Ca₃Au₉Sn₂ intermetallic (space group C2/m, monoclinic), (0 0 1) face, slab thickness = 13.4 Å / HSE06 / calculated band gap 0.00 eV
copper chromium selenide (Cu₂CrSe₄) (space group I4̄2m, tetragonal), 2D slab, 2 layers thick / rVV10 (remark: doubtful: the gap is so narrow that the bands may be crossed or inverted) / calculated band gap 0.12 eV